{"compound": "a-InGaZnO4 at a low density of 4.75 g/cm³", "system": "In atom (bonded to 5 O; to 4 O without the defect; 3.82 Å from the defect) at interstitial H (charge -1; as H on metal; nearest metals Ga at 1.6 Å, Ga at 2.0 Å, Ga at 2.8 Å, Zn at 3.3 Å and In at 3.4 Å)", "method": "DFT (r2SCAN)", "remark": "such values missed their lab check, which had only other elements; a learned potential made the glass; usually not the lowest form at this charge", "quadrupole coupling C_Q of ¹¹⁵In [MHz]": 259, "field-gradient asymmetry η": 0.36}